{"formula": "amorphous In-Ga-Zn oxide (In:Ga:Zn = 4:2:3)", "case": "O atom (bonded to 3 In and 1 Zn; to 3 In without the defect; 3.87 Å from the defect) at interstitial H (charge -1; as H on metal; nearest metals Zn at 1.6 Å, In at 2.0 Å, Zn at 2.7 Å, Zn at 2.8 Å and Zn at 3.1 Å)", "xc": "DFT-r2SCAN", "remark": "not checked against measurements; a learned potential made the glass; usually not the lowest form at this charge; includes a lasting rearrangement of the glass; without the cell's charged background, about 0.2 eV higher per unit of positive charge; with the core hole its sign may differ", "initial-state O 1s core-level binding energy shift relative to the O average in the defect-free film [eV]": 0.28, "defect-induced initial-state shift in the O 1s binding energy of the same atom [eV]": -0.01}
{"formula": "indium zinc oxide (amorphous, 1 In per 3 Zn)", "case": "O atom (bonded to 4 Zn; 3.50 Å from the defect) at interstitial H (charge +1; as a hydroxyl; nearest metals Zn at 2.4 Å, Zn at 2.5 Å, Zn at 2.7 Å, In at 2.8 Å and Zn at 3.0 Å)", "xc": "DFT-r2SCAN", "remark": "not checked against measurements; a learned potential made the glass; without the cell's charged background, about 0.2 eV higher per unit of positive charge; with the core hole its sign may differ", "initial-state O 1s core-level binding energy shift relative to the O average in the defect-free film [eV]": -0.17, "defect-induced initial-state shift in the O 1s binding energy of the same atom [eV]": 0.04}
{"formula": "a-InGaZnO (In:Ga:Zn = 2:3:1)", "case": "O atom (bonded to 1 In and 2 Ga; 2.73 Å from the defect) at interstitial H (charge +1; as a hydroxyl; nearest metals Ga at 2.5 Å, In at 2.6 Å, Ga at 2.7 Å, In at 2.9 Å and Ga at 2.9 Å)", "xc": "DFT-r2SCAN", "remark": "not checked against measurements; a learned potential made the glass; without the cell's charged background, about 0.2 eV higher per unit of positive charge; with the core hole its sign may differ", "initial-state O 1s core-level binding energy shift relative to the O average in the defect-free film [eV]": 0.03, "defect-induced initial-state shift in the O 1s binding energy of the same atom [eV]": -0.10}
{"formula": "amorphous In-Ga oxide (In:Ga = 1:5)", "case": "O atom (bonded to 3 Ga; 2.58 Å from the defect) at an O vacancy with two H 3.9 and 4.1 Å away (charge 0; as two H on metals; the missing O was bonded to 3 Ga; the metals nearest to the vacant site are Ga at 2.1 Å, Ga at 2.1 Å, Ga at 2.8 Å, Ga at 2.9 Å and Ga at 2.9 Å)", "xc": "DFT-r2SCAN", "remark": "not checked against measurements; a learned potential made the glass; includes a lasting rearrangement of the glass; with the core hole its sign may differ", "initial-state O 1s core-level binding energy shift relative to the O average in the defect-free film [eV]": 0.04, "defect-induced initial-state shift in the O 1s binding energy of the same atom [eV]": -0.55}
{"formula": "amorphous In-Ga-Zn oxide (In:Ga:Zn = 1:3:2)", "case": "O atom (bonded to 1 In, 1 Ga and 2 Zn; 2.51 Å from the defect) at an O vacancy (charge +2; the missing O was bonded to 2 Ga and 1 Zn; nearest metals Ga at 1.9 Å, Zn at 2.1 Å, Ga at 2.6 Å, Ga at 3.2 Å and Zn at 3.3 Å)", "xc": "DFT-r2SCAN", "remark": "not checked against measurements; a learned potential made the glass; without the cell's charged background, about 0.2 eV higher per unit of positive charge; with the core hole its sign may differ", "initial-state O 1s core-level binding energy shift relative to the O average in the defect-free film [eV]": 0.36, "defect-induced initial-state shift in the O 1s binding energy of the same atom [eV]": 0.39}
{"formula": "gallium zinc oxide (amorphous, 1 Ga per 5 Zn)", "case": "O atom (bonded to 1 Ga and 2 Zn; to 1 Ga and 3 Zn without the defect; 3.87 Å from the defect) at interstitial H (charge -1; as a hydroxyl; nearest metals Zn at 2.3 Å, Zn at 2.5 Å, Zn at 2.8 Å, Zn at 3.0 Å and Zn at 3.4 Å)", "xc": "DFT-r2SCAN", "remark": "not checked against measurements; a learned potential made the glass; metals trap two of the electrons, and in HSE06 such forms are almost never as stable as charge +1; includes a lasting rearrangement of the glass; without the cell's charged background, about 0.2 eV higher per unit of positive charge; with the core hole its sign may differ", "initial-state O 1s core-level binding energy shift relative to the O average in the defect-free film [eV]": -0.11, "defect-induced initial-state shift in the O 1s binding energy of the same atom [eV]": -0.35}
{"formula": "a-InGaZnO (In:Ga:Zn = 1:1:2)", "case": "O atom (bonded to 2 In and 2 Ga; 3.09 Å from the defect) at an O vacancy with one H 3.1 Å away (charge -1; as H on metal; the missing O was bonded to 2 Ga and 1 Zn; the metals nearest to the vacant site are In at 1.8 Å, Zn at 2.1 Å, Ga at 2.7 Å, In at 3.0 Å and Ga at 3.1 Å)", "xc": "DFT-r2SCAN", "remark": "not checked against measurements; a learned potential made the glass; it may ionize in a larger cell; metals trap two of the electrons, and in HSE06 such forms are almost never as stable as charge +1; without the cell's charged background, about 0.2 eV higher per unit of positive charge; with the core hole its sign may differ", "initial-state O 1s core-level binding energy shift relative to the O average in the defect-free film [eV]": 0.13, "defect-induced initial-state shift in the O 1s binding energy of the same atom [eV]": -0.40}
{"formula": "amorphous In-Zn oxide (In:Zn = 2:1)", "case": "O atom (bonded to 3 In and 1 Zn; 2.68 Å from the defect) at an O vacancy (charge +2; the missing O was bonded to 4 In; nearest metals In at 2.1 Å, In at 2.3 Å, In at 2.5 Å, In at 2.6 Å and In at 3.3 Å)", "xc": "DFT-r2SCAN", "remark": "not checked against measurements; a learned potential made the glass; without the cell's charged background, about 0.2 eV higher per unit of positive charge; with the core hole its sign may differ", "initial-state O 1s core-level binding energy shift relative to the O average in the defect-free film [eV]": -0.49, "defect-induced initial-state shift in the O 1s binding energy of the same atom [eV]": 0.13}
{"formula": "indium gallium oxide (amorphous, 1 In per 2 Ga)", "case": "O atom (bonded to 1 In and 2 Ga; 3.08 Å from the defect) at an O vacancy (charge 0; the missing O was bonded to 3 Ga; nearest metals Ga at 1.4 Å, Ga at 1.6 Å, Ga at 2.3 Å, In at 3.2 Å and In at 3.7 Å)", "xc": "DFT-r2SCAN", "remark": "not checked against measurements; a learned potential made the glass; includes a lasting rearrangement of the glass; with the core hole its sign may differ", "initial-state O 1s core-level binding energy shift relative to the O average in the defect-free film [eV]": 0.08, "defect-induced initial-state shift in the O 1s binding energy of the same atom [eV]": -0.09}
{"formula": "amorphous In-Ga-Zn oxide (In:Ga:Zn = 1:4:1)", "case": "O atom (bonded to 1 In and 2 Ga; 2.75 Å from the defect) at an O vacancy (charge +2; the missing O was bonded to 1 In, 2 Ga and 1 Zn; nearest metals In at 2.4 Å, Ga at 2.5 Å, Zn at 2.7 Å, Ga at 2.8 Å and Zn at 3.2 Å)", "xc": "DFT-r2SCAN", "remark": "not checked against measurements; a learned potential made the glass; includes a lasting rearrangement of the glass; without the cell's charged background, about 0.2 eV higher per unit of positive charge; with the core hole its sign may differ", "initial-state O 1s core-level binding energy shift relative to the O average in the defect-free film [eV]": -0.35, "defect-induced initial-state shift in the O 1s binding energy of the same atom [eV]": 0.14}
{"formula": "indium gallium oxide (amorphous, 3 In per 1 Ga)", "case": "O atom (bonded to 3 In; 3.17 Å from the defect) at an O vacancy holding one H (charge +1; as H on metal; the missing O was bonded to 3 In and 1 Ga; nearest metals In at 2.0 Å, In at 2.1 Å, Ga at 2.1 Å, In at 2.7 Å and Ga at 3.7 Å)", "xc": "DFT-r2SCAN", "remark": "not checked against measurements; a learned potential made the glass; without the cell's charged background, about 0.2 eV higher per unit of positive charge; with the core hole its sign may differ", "initial-state O 1s core-level binding energy shift relative to the O average in the defect-free film [eV]": -0.20, "defect-induced initial-state shift in the O 1s binding energy of the same atom [eV]": 0.08}
{"formula": "gallium zinc oxide (amorphous, 5 Ga per 1 Zn)", "case": "O atom (bonded to 3 Ga; 3.28 Å from the defect) at an O vacancy (charge +2; the missing O was bonded to 3 Ga; nearest metals Ga at 2.2 Å, Ga at 2.4 Å, Ga at 2.5 Å, Ga at 2.5 Å and Ga at 2.8 Å)", "xc": "DFT-r2SCAN", "remark": "not checked against measurements; a learned potential made the glass; includes a lasting rearrangement of the glass; without the cell's charged background, about 0.2 eV higher per unit of positive charge; with the core hole its sign may differ", "initial-state O 1s core-level binding energy shift relative to the O average in the defect-free film [eV]": 0.55, "defect-induced initial-state shift in the O 1s binding energy of the same atom [eV]": -0.19}
{"formula": "indium gallium oxide (amorphous, 2 In per 1 Ga)", "case": "O atom (bonded to 2 In and 1 Ga; 2.99 Å from the defect) at an O vacancy holding one H (charge +1; as H on metal; the missing O was bonded to 2 In and 1 Ga; nearest metals Ga at 1.9 Å, In at 2.1 Å, In at 2.2 Å, In at 3.4 Å and In at 3.6 Å)", "xc": "DFT-r2SCAN", "remark": "not checked against measurements; a learned potential made the glass; without the cell's charged background, about 0.2 eV higher per unit of positive charge; with the core hole its sign may differ", "initial-state O 1s core-level binding energy shift relative to the O average in the defect-free film [eV]": -0.07, "defect-induced initial-state shift in the O 1s binding energy of the same atom [eV]": 0.19}
{"formula": "low-density non-crystalline InGaZnO4 (mass density 5.24 g/cm³)", "case": "O atom (bonded to 2 Ga and 2 Zn; 2.49 Å from the defect) at an O vacancy (charge 0; the missing O was bonded to 2 Ga and 1 Zn; nearest metals Ga at 1.3 Å, Ga at 1.5 Å, Zn at 3.1 Å, Ga at 3.9 Å and In at 3.9 Å)", "xc": "DFT-r2SCAN", "remark": "not checked against measurements; a learned potential made the glass; with the core hole its sign may differ", "initial-state O 1s core-level binding energy shift relative to the O average in the defect-free film [eV]": 0.36, "defect-induced initial-state shift in the O 1s binding energy of the same atom [eV]": 0.01}
{"formula": "gallium zinc oxide (amorphous, 2 Ga per 1 Zn)", "case": "O atom (bonded to 2 Ga and 1 Zn; 3.33 Å from the defect) at an O vacancy (charge 0; the missing O was bonded to 2 Ga and 1 Zn; nearest metals Ga at 1.6 Å, Zn at 1.8 Å, Ga at 2.3 Å, Ga at 2.5 Å and Zn at 3.4 Å)", "xc": "DFT-r2SCAN", "remark": "not checked against measurements; a learned potential made the glass; with the core hole its sign may differ", "initial-state O 1s core-level binding energy shift relative to the O average in the defect-free film [eV]": 0.06, "defect-induced initial-state shift in the O 1s binding energy of the same atom [eV]": -0.19}
{"formula": "a-InGaZnO (In:Ga:Zn = 5:1:6)", "case": "O atom (bonded to 2 In and 2 Zn; 2.81 Å from the defect) at an O vacancy holding one H (charge -1; as H on metal; the missing O was bonded to 2 In and 2 Zn; nearest metals Zn at 1.8 Å, In at 1.9 Å, In at 1.9 Å, Zn at 2.5 Å and Zn at 3.1 Å)", "xc": "DFT-r2SCAN", "remark": "not checked against measurements; a learned potential made the glass; the structure isn't a minimum in HSE06; metals trap two of the electrons, and in HSE06 such forms are almost never as stable as charge +1; without the cell's charged background, about 0.2 eV higher per unit of positive charge; with the core hole its sign may differ", "initial-state O 1s core-level binding energy shift relative to the O average in the defect-free film [eV]": 0.53, "defect-induced initial-state shift in the O 1s binding energy of the same atom [eV]": -0.13}
{"formula": "amorphous In-Zn oxide (In:Zn = 1:5)", "case": "O atom (bonded to 2 In and 2 Zn; 2.98 Å from the defect) at an O vacancy holding two H (charge 0; as two H on metals; the missing O was bonded to 4 Zn; nearest metals Zn at 1.9 Å, Zn at 1.9 Å, Zn at 2.3 Å, Zn at 2.4 Å and Zn at 3.1 Å)", "xc": "DFT-r2SCAN", "remark": "not checked against measurements; a learned potential made the glass; with the core hole its sign may differ", "initial-state O 1s core-level binding energy shift relative to the O average in the defect-free film [eV]": 0.36, "defect-induced initial-state shift in the O 1s binding energy of the same atom [eV]": 0.45}
{"formula": "a-InGaZnO (In:Ga:Zn = 1:2:1)", "case": "O atom (bonded to 3 In and 1 Ga; 3.57 Å from the defect) at an O vacancy holding one H (charge -1; as H on metal; the missing O was bonded to 1 In and 2 Zn; nearest metals Zn at 1.7 Å, Zn at 1.9 Å, In at 2.3 Å, Ga at 3.3 Å and Ga at 3.7 Å)", "xc": "DFT-r2SCAN", "remark": "not checked against measurements; a learned potential made the glass; metals trap two of the electrons, and in HSE06 such forms are almost never as stable as charge +1; without the cell's charged background, about 0.2 eV higher per unit of positive charge; with the core hole its sign may differ", "initial-state O 1s core-level binding energy shift relative to the O average in the defect-free film [eV]": 0.42, "defect-induced initial-state shift in the O 1s binding energy of the same atom [eV]": 0.22}
{"formula": "a-InGaZnO (In:Ga:Zn = 10:1:1)", "case": "O atom (neighbours In at 2.14 Å (which has 5 O), In at 2.15 Å (5 O), In at 2.26 Å (6 O), In at 2.40 Å (5 O); 2.37 Å from the defect) at an O vacancy (charge +2; the missing O was bonded to 4 In; nearest metals In at 2.1 Å, In at 2.2 Å, In at 2.5 Å, In at 2.6 Å and Zn at 3.4 Å)", "xc": "DFT-r2SCAN", "remark": "not checked against measurements; a learned potential made the glass; without the cell's charged background, about 0.2 eV higher per unit of positive charge; with the core hole its sign may differ", "initial-state O 1s core-level binding energy shift relative to the O average in the defect-free film [eV]": 0.41, "defect-induced initial-state shift in the O 1s binding energy of the same atom [eV]": 0.55}
{"formula": "indium zinc oxide (amorphous, 5 In per 1 Zn)", "case": "O atom (neighbours Zn at 2.03 Å (which has 4 O), In at 2.15 Å (6 O), In at 2.15 Å (6 O), In at 2.39 Å (6 O)), no defects, quench #4", "xc": "DFT-r2SCAN", "remark": "not checked against measurements; a learned potential made the glass", "initial-state O 1s core-level binding energy shift relative to the O average in the defect-free film [eV]": -0.15}
{"formula": "indium gallium oxide (amorphous, 1 In per 1 Ga)", "case": "O atom (bonded to 2 In and 1 Ga; to 3 In and 1 Ga without the defect; 3.31 Å from the defect) at interstitial H (charge +1; as a hydroxyl; nearest metals Ga at 2.5 Å, In at 2.6 Å, In at 2.9 Å, Ga at 3.1 Å and Ga at 3.2 Å)", "xc": "DFT-r2SCAN", "remark": "not checked against measurements; a learned potential made the glass; without the cell's charged background, about 0.2 eV higher per unit of positive charge; with the core hole its sign may differ", "initial-state O 1s core-level binding energy shift relative to the O average in the defect-free film [eV]": 0.37, "defect-induced initial-state shift in the O 1s binding energy of the same atom [eV]": 0.11}
{"formula": "a-InGaZnO (In:Ga:Zn = 3:1:2)", "case": "O atom (bonded to 1 In and 2 Ga; 3.16 Å from the defect) at an O vacancy holding two H (charge 0; as two H on metals; the missing O was bonded to 1 In and 2 Zn; nearest metals Zn at 2.0 Å, In at 2.0 Å, Zn at 2.3 Å, In at 3.2 Å and Ga at 3.5 Å)", "xc": "DFT-r2SCAN", "remark": "not checked against measurements; a learned potential made the glass; with the core hole its sign may differ", "initial-state O 1s core-level binding energy shift relative to the O average in the defect-free film [eV]": 0.75, "defect-induced initial-state shift in the O 1s binding energy of the same atom [eV]": 0.01}
{"formula": "a-InGaZnO (In:Ga:Zn = 3:1:1)", "case": "O atom (bonded to 2 In and 2 Zn; 2.59 Å from the defect) at an O vacancy (charge 0; the missing O was bonded to 2 In and 2 Zn; nearest metals In at 1.6 Å, In at 1.8 Å, Zn at 2.3 Å, Zn at 2.5 Å and Zn at 3.2 Å)", "xc": "DFT-r2SCAN", "remark": "not checked against measurements; a learned potential made the glass; includes a lasting rearrangement of the glass; with the core hole its sign may differ", "initial-state O 1s core-level binding energy shift relative to the O average in the defect-free film [eV]": 0.37, "defect-induced initial-state shift in the O 1s binding energy of the same atom [eV]": 0.20}
{"formula": "indium zinc oxide (amorphous, 1 In per 1 Zn)", "case": "O atom (bonded to 2 In and 2 Zn; 3.21 Å from the defect) at an O vacancy with one H 4.6 Å away (charge -1; as H on metal; the missing O was bonded to 3 In and 1 Zn; the metals nearest to the vacant site are In at 1.7 Å, In at 2.3 Å, In at 2.5 Å, In at 2.5 Å and Zn at 3.5 Å)", "xc": "DFT-r2SCAN", "remark": "not checked against measurements; a learned potential made the glass; it may ionize in a larger cell; metals trap two of the electrons, and in HSE06 such forms are almost never as stable as charge +1; without the cell's charged background, about 0.2 eV higher per unit of positive charge; with the core hole its sign may differ", "initial-state O 1s core-level binding energy shift relative to the O average in the defect-free film [eV]": 0.62, "defect-induced initial-state shift in the O 1s binding energy of the same atom [eV]": 0.14}
{"formula": "indium zinc oxide (amorphous, 1 In per 2 Zn)", "case": "O atom (bonded to 1 In and 3 Zn; 3.48 Å from the defect) at an O vacancy holding one H (charge -1; as H on metal; the missing O was bonded to 4 Zn; nearest metals Zn at 1.7 Å, Zn at 1.7 Å, Zn at 1.9 Å, Zn at 2.3 Å and Zn at 3.2 Å)", "xc": "DFT-r2SCAN", "remark": "not checked against measurements; a learned potential made the glass; it may ionize in a larger cell; metals trap two of the electrons, and in HSE06 such forms are almost never as stable as charge +1; without the cell's charged background, about 0.2 eV higher per unit of positive charge; with the core hole its sign may differ", "initial-state O 1s core-level binding energy shift relative to the O average in the defect-free film [eV]": -0.25, "defect-induced initial-state shift in the O 1s binding energy of the same atom [eV]": -0.23}
{"formula": "a-InGaZnO (In:Ga:Zn = 3:2:1)", "case": "O atom (bonded to 2 In, 1 Ga and 1 Zn; 3.24 Å from the defect) at an O vacancy (charge 0; the missing O was bonded to 1 In, 1 Ga and 1 Zn; nearest metals Zn at 2.1 Å, In at 2.3 Å, Ga at 2.5 Å, Ga at 2.6 Å and Zn at 3.2 Å)", "xc": "DFT-r2SCAN", "remark": "not checked against measurements; a learned potential made the glass; with the core hole its sign may differ", "initial-state O 1s core-level binding energy shift relative to the O average in the defect-free film [eV]": 0.08, "defect-induced initial-state shift in the O 1s binding energy of the same atom [eV]": 0.10}
{"formula": "a-InGaZnO (In:Ga:Zn = 1:3:6)", "case": "O atom (bonded to 1 Ga and 3 Zn; 3.09 Å from the defect) at an O vacancy (charge +2; the missing O was bonded to 4 Zn; nearest metals Zn at 2.1 Å, Zn at 2.6 Å, Zn at 2.8 Å, Zn at 2.9 Å and Ga at 3.5 Å)", "xc": "DFT-r2SCAN", "remark": "not checked against measurements; a learned potential made the glass; without the cell's charged background, about 0.2 eV higher per unit of positive charge; with the core hole its sign may differ", "initial-state O 1s core-level binding energy shift relative to the O average in the defect-free film [eV]": -0.09, "defect-induced initial-state shift in the O 1s binding energy of the same atom [eV]": 0.35}
{"formula": "amorphous Ga2O3", "case": "O atom (bonded to 3 Ga; 2.88 Å from the defect) at interstitial H (charge +1; as a hydroxyl; nearest metals Ga at 2.3 Å, Ga at 2.6 Å, Ga at 2.7 Å, Ga at 2.7 Å and Ga at 2.9 Å)", "xc": "DFT-r2SCAN", "remark": "not checked against measurements; a learned potential made the glass; without the cell's charged background, about 0.2 eV higher per unit of positive charge; with the core hole its sign may differ", "initial-state O 1s core-level binding energy shift relative to the O average in the defect-free film [eV]": 0.04, "defect-induced initial-state shift in the O 1s binding energy of the same atom [eV]": 0.38}